First-principles data

With PBEsol, we obtain for a (130)-oriented surface of Ti2BeN (Cmcm, #63) a surface energy of 2.2 J/m². Calculations on a (01-11)-oriented surface of Ba4Cu3Te3 (P-3m1, #164) with r²SCAN yield a surface energy of 0.6 J/m². With r²SCAN, we obtain for a (100)-oriented surface of SrPbSe2 (Fd-3m, #227) a surface energy of 0.3 J/m². With r²SCAN, we obtain for a (100)-oriented surface of MgCd4O5 (I4/m, #87) a surface energy of 1.0 J/m². With r²SCAN, we obtain for a (112)-oriented surface of SrCu9Al4 (I4/mcm, #140) a surface energy of 1.5 J/m². With r2SCAN+rVV10, we obtain for a (11-1)-oriented surface of GaRuO4 (P21/c, #14) a surface energy of 1.2 J/m². With r²SCAN, we obtain for a (110)-oriented surface of IrSi (P213, #198) a surface energy of 1.6 J/m². Calculations on a (101)-oriented surface of Zr2N (P42/mnm, #136) with r²SCAN yield a surface energy of 2.3 J/m².